Computed values

crystal, symmetry, system, method, volume change [%]
2H-SnS2, P-3m1, external pressure of 1.5 GPa, PBE+D3(BJ), -4.269
trigonal Mg3Sb2, -, external pressure of 1 GPa, PBEsol, -2.091
Zn2STe, P3m1, at 1 GPa, PBEsol, -1.595
beta-NaN3, -, external pressure of 7.5 GPa, r²SCAN, -16.42
ScGaN2, P3m1, at 10 GPa, PBEsol, -5.674
IrO2, P42/mnm, at 3 GPa, PBEsol, -0.997
RhO2, P42/mnm, at 1.5 GPa, PBEsol, -0.561
D022 NbAl3, -, external pressure of 10 GPa, PBEsol, -6.362
beta-Sn, -, external pressure of 3 GPa, PBEsol, -4.655
AlB2-type ScB2, P6/mmm, at 15 GPa, PBEsol, -6.416
AlB2-type VB2, P6/mmm, at 10 GPa, PBEsol, -3.128
smithsonite (ZnCO3), -, external pressure of 2.5 GPa, PBEsol, -1.900
hcp Cd, P63/mmc, at 3 GPa, r²SCAN, -5.118
α-Ga2O3, R-3c, at 6 GPa, PBEsol, -2.566
NaAlSi, P4/nmm, external pressure of 4 GPa, PBEsol, -7.596
Be, P63/mmc, external pressure of 6 GPa, PBEsol, -4.398
tetragonal YC2, I4/mmm, at 3 GPa, r²SCAN, -2.459
rhombohedral Sb, R-3m, at 2 GPa, PBEsol, -3.948
Ti, P6/mmm, at 3 GPa, PBEsol, -2.380
dhcp Ag, -, external pressure of 2.5 GPa, PBEsol, -1.978
HfSiC2, P3m1, external pressure of 2 GPa, PBEsol, -1.124
LiBC, P63/mmc, external pressure of 6 GPa, PBEsol, -4.300
BN, P-6m2, external pressure of 1.5 GPa, rev-vdW-DF2, -3.734
CaC2, I4/mmm, external pressure of 5 GPa, PBEsol, -7.016